First-principles data

When the (11-20) dicalcium nitride surface (R-3m) (3.6 Å thick film) is calculated with DFT-PBEsol, the average nearest-neighbour interatomic distance is 2.181 Å, the film thickness measured between the outermost atomic centers is 1.892 Å and the closest atom–atom distance is 2.181 Å. When the (010) FeNiB<sub>2</sub> surface (Amm2) (4.4 Å thick film) is calculated with DFT-PBE, the average nearest-neighbour interatomic distance is 1.932 Å, the film thickness measured between the outermost atomic centers is 2.924 Å and the closest atom–atom distance is 1.743 Å.